| crystal | space group | case | method | remark | energy of substitution [eV] |
|---|---|---|---|---|---|
| GeSi₂O₆ | C2/c | Ga_Ge, substituted fraction x = 1/4 | PBEsol | - | 2.08 |
| Al₄Ga₄NP₇ | P1 | In_Ga (site 1 of 4), substituted fraction x = 1/8 | r2SCAN | - | 0.60 |
| WSnAl₂O₈ | Cm | Sb_Sn, substituted fraction x = 1/4 | HSE06 | - | 0.97 |
| iridium monoboride | Cmcm | Cu_Ir, substituted fraction x = 1/16 | PBEsol | - | 2.27 |
| L12 Cu₃Pd | Pm3̄m | Nb_Pd, substituted fraction x = 1/8 | r2SCAN | - | 1.48 |
| GaAgMg₂Ba | I4mm | La_Ba, substituted fraction x = 1/5 | HSE06 | - | -0.30 |
| ordered Sn₀.₀₆₂₅Ge₀.₃₇₅Si₀.₅₆₂₅ | Pm | P_Si (site 1 of 9), substituted fraction x = 1/18 | r2SCAN+SOC | - | 0.38 |
| Al₃In₄P₂As₅ | Cm | Si_As (site 1 of 5), substituted fraction x = 1/15 | HSE06 | - | 2.35 |
| Al₃InAs₂Sb₂ | P3m1 | Ge_As (next to 4 Al), substituted fraction x = 1/8 | GAM | - | 0.93 |
| InZnAuBa | R3m | Cd_In, substituted fraction x = 1/8 | r2SCAN | - | 0.22 |
| purple gold (AuAl2) | - | Bi dopant on an Al site, 1 out of 32 | rVV10 | doubtful: it includes the strain energy of another functional's geometry | 1.52 |
| VNbO₅ | Pnma | Hf_V, substituted fraction x = 1/4 | r2SCAN | doubtful | 0.46 |